Calculated properties

| crystal | system | theory | CBO with respect to rutile TiO2 (HSE06, lowest-energy surface) [eV] | VBO relative to rutile TiO2 (HSE06, positive for a VBM below that of the rutile) [eV] | lowest energy barrier for charge injection from rutile-phase TiO2 with the HSE06 hybrid functional [eV] |
|---|---|---|---|---|---|
| 2H-AuAlO2 | (10-10) face, against: TiO2 | band alignment (HSE06, as a correction to r²SCAN+rVV10) | 1.25 | -2.84 | -2.84 |